{"compound": "MgVO2", "space_group": "R-3m", "method": "DFT-r2SCAN", "bulk modulus [GPa]": 178}
{"compound": "V3WB2", "space_group": "Amm2", "method": "DFT-r2SCAN", "bulk modulus [GPa]": 272}
{"compound": "Gd3MgO", "space_group": "Pm-3m", "method": "DFT-r2SCAN", "bulk modulus [GPa]": 67}
{"compound": "WTe3O12", "space_group": "R-3", "method": "r²SCAN+rVV10", "bulk modulus [GPa]": 104}
{"compound": "Zn2GaTi2N5", "space_group": "Cc", "method": "DFT-r2SCAN", "bulk modulus [GPa]": 176}
{"compound": "Ho2Pt3Al9", "space_group": "Cmcm", "method": "DFT-r2SCAN", "bulk modulus [GPa]": 130}
{"compound": "Pb4ZrTi3O12", "space_group": "I4mm", "method": "DFT-r2SCAN", "bulk modulus [GPa]": 81}
{"compound": "sodium lanthanum oxide", "space_group": "I41/amd", "method": "DFT-r2SCAN", "bulk modulus [GPa]": 87}